Computed values

| compound | space group | method | remark | ΔH<sub>mix</sub> relative to ScAl<sub>3</sub>N<sub>4</sub> (Pm) and ScB<sub>3</sub>N<sub>4</sub> (Pm) [meV atom⁻¹] |
|---|---|---|---|---|
| AlB<sub>2</sub>N<sub>4</sub>Sc | No. 6 | PET-MAD-S 1.6 (machine-learned potential) | doubtful: the cell and its end members may not have kept one structure | 143.2 |